formula  space group  case  method  result
In5AsSb4  I-4  (100) surface, 15.2 Å film  DFT-HSE06  EA 3.45 eV
BaPd₂P₄  I4/mmm  -  DFT-r2SCAN  near-Fermi-level density of states (DOS, window half-width ≈ 0.2 eV) 0.270 states/eV per atom